DFT results

Compound; Symmetry; System; Method; Remark; Result
a-In-Zn-O (cation ratio In:Zn = 2:1); -; "O atom (bonded to 4 In; 3.23 Å from the defect) at interstitial H (charge -1; as a hydroxyl; nearest metals Zn at 2.4 Å, In at 2.6 Å, In at 2.7 Å, Zn at 2.8 Å and In at 2.9 Å)"; LAK on r²SCAN geometries; "such values missed their lab check; a learned potential made the glass; it may ionize in a larger cell; metals trap two of the electrons, and in HSE06 such forms are almost never as stable as charge +1; includes a lasting rearrangement of the glass"; C_Q(¹⁷O) -2.54 MHz
H-terminated Si(100)-(2×1) (one H per dimer atom); -; band of the antisymmetric deformation of CH3 bonded to O (6 modes per cell) at the reacting site after the step Si-H* + Hf(OMe)4 → Si-Hf(OMe)3* + MeOH, 1.2 nm² cell; r²SCAN+rVV10; the product may have lower forms; "lowest harmonic normal-mode frequency within the band 1480 cm^-1; maximum harmonic wavenumber among the band's modes 1486 cm^-1"
gaseous W(CO)4(py)⁺; -; doublet, cation of: tetracarbonyl(pyridine)tungsten; ωB97X-D3(BJ); -; zero-point energy correction 3.393 eV
a-Ga-Zn-O (cation ratio Ga:Zn = 1:1); -; O atom (bonded to 4 Zn at 1.95 to 2.06 Å), defect-free, quenched sample 7; r²SCAN with semicore states; "such values missed their lab check; a learned potential made the glass"; C_Q(¹⁷O) -1.39 MHz
amorphous In-Ga oxide (In:Ga = 1:1); -; "O atom (bonded to 1 In and 2 Ga; 3.78 Å from the defect) at interstitial H (charge -1; as H on metal; nearest metals In at 1.8 Å, In at 2.1 Å, Ga at 2.7 Å, In at 3.2 Å and Ga at 3.4 Å)"; r2SCAN; "such values missed their lab check; a learned potential made the glass; usually not the lowest form at this charge; includes a lasting rearrangement of the glass"; "C_Q(¹⁷O) 5.43 MHz; EFG tensor asymmetry 0.52"
second transition state for In–N bond cleavage in In(OH)2(H2O)-NHIn(OH)2(H2O) (InN cluster model) by H3PO4 in aqueous solution; -; "3 further explicit waters, etchant at 1 mol/L, a path on which the metal first binds the new group; at this point: In-N breaks and H transfer"; ωB97M-V/SMD//B3LYP-D4; -; "Wiberg index of the scissile In–N bond to the leaving group 0.13; intrinsic atomic orbital (IAO) charge on the In center 1.57 e; IAO charge on the leaving N -1.01 e"
Ta4N3; I4/mmm, No. 139; migration of the H interstitial; PBEsol on rescaled r²SCAN geometries; not checked against measurements; "migration energy Em within the (001) plane excluding ZPE 3.20 eV; activation energy for migration in the (001) plane including r2SCAN zero-point energy 3.29 eV"
Si0.75Ge0.25(110)/SiO2 interface with Si0.75Ge0.25 pseudomorphically strained to Si; -; Si dangling bond (backed by three Si, a centre of the Pb family) near the interface, 0.9 Å into the Si0.75Ge0.25 from interface 1, total charge 0, reaction: Si• + NH3 → Si-NH2 + H; r2SCAN; "one path at one site in one model; the bonds that change differ from those named; the released atom ends up bonded, not free; the products have a lower arrangement; only H's modes are counted; not checked against measurements"; "vibrational zero-point term in the forward activation barrier for ¹H -0.242 eV; zero-point energy correction to the forward activation energy, with deuterium -0.171 eV; ΔZPE‡_rev (H) -0.056 eV; ΔE_ZPE,rev (D) -0.040 eV; zero-point energy correction to the reaction energy, with hydrogen -0.186 eV; ZPE correction to the reaction energy (D) -0.131 eV"